Compound, Case, Method, Remark, Activation barrier from the adsorbed reactant [eV], Energy of the transition state relative to the gas-phase reactant [eV]
the reaction cod* → cyclo[CH2CH2CHCHCH2CHCHCH]* + H* on Al/Ir-terminated IrAl(110), "cod: 1,5-cyclooctadiene", optB88-vdW//rev-vdW-DF2, the same calculation in rev-vdW-DF2 missed its lab check, 0.88, -0.79